[DD-PBE0 on HSE06 geometries] MgO (Fm-3m), Al on Mg's site next to Ti on Mg's site, charge 0, spin 3/2, about C2v symmetry, nucleus: Ti with 6 O at 2.23 to 2.24 Å, part of the defect and with the most spin (remark: not checked against measurements; the sign means little, as η is near 1): quadrupole coupling constant eQV_zz/h for titanium-47 = -7.86 MHz
[PBEsol on HSE06 geometries] AlN, defect pair of Ti replacing Al and Si replacing Al, charge -1, spin 3/2, about C1 symmetry, nucleus: Ti with 4 N at 2.07 to 2.24 Å, part of the defect and with the most spin (remark: not checked against measurements): quadrupole coupling constant eQV_zz/h for titanium-47 = 23.6 MHz
[HSE06] monoclinic ZrO2 (#14), defect pair of Ti replacing Zr and Ge replacing Zr, charge +1, spin 1/2, about C1 symmetry, nucleus: Ti with 7 O at 1.84 to 2.44 Å, part of the defect, 2.02 Å from the atom with the most spin (remark: not checked against measurements; a lower, rearranged state exists; the sign means little, as η is near 1): quadrupole coupling constant eQV_zz/h for titanium-47 = 25.1 MHz, electric field gradient asymmetry parameter = 0.93
[PBEsol on HSE06 geometries] hafnon (HfSiO4), defect pair of Ti replacing Hf and P replacing Si, charge 0, spin 1/2, about C2v symmetry, nucleus: Ti with 8 O at 2.08 to 2.63 Å, part of the defect and with the most spin (remark: not checked against measurements): quadrupole coupling constant eQV_zz/h for titanium-47 = -42.4 MHz
[HSE06] 4H-SiC, defect pair of Ti replacing Si and Cl replacing C, 4H polytype, charge 0, spin 1/2, on the quasi-cubic site of C and the quasi-cubic site of Si, about Cs symmetry, nucleus: Ti with 4 C at 1.96 to 2.39 Å, 1 Cl at 2.41 Å and 1 Si at 2.64 Å, part of the defect and with the most spin (remark: not checked against measurements; the ground state is unsure): quadrupole coupling constant eQV_zz/h for titanium-47 = 51.3 MHz, electric field gradient asymmetry parameter = 0.56
[r2SCAN on HSE06 geometries] rutile TiO2 (P42/mnm), Ru on Ti's site, charge +1, spin 3/2, about D2h symmetry, nucleus: Ti with 6 O at 1.93 to 2.02 Å, 3.59 Å from the atom with the most spin, mean of 4 alike (remark: not checked against measurements): quadrupole coupling constant eQV_zz/h for titanium-47 = -19.8 MHz
[PBEsol on HSE06 geometries] monoclinic HfO2 (#14), defect pair of Zr replacing Hf and Ti replacing Hf, charge +1, spin 1/2, about C1 symmetry, nucleus: Ti with 7 O at 1.88 to 2.24 Å, part of the defect, 2.06 Å from the atom with the most spin (remark: not checked against measurements): quadrupole coupling constant eQV_zz/h for titanium-47 = 12.0 MHz
[PBEsol on HSE06 geometries] tetragonal SrTiO3 (#140), Au replacing Ti, charge -2, spin 1/2, about C1 symmetry, nucleus: Ti with 6 O at 1.84 to 2.09 Å, 3.92 Å from the atom with the most spin (remark: not checked against measurements; this charge is never the stable one; some of the distortion may be the host's own): quadrupole coupling constant eQV_zz/h for titanium-47 = -25.0 MHz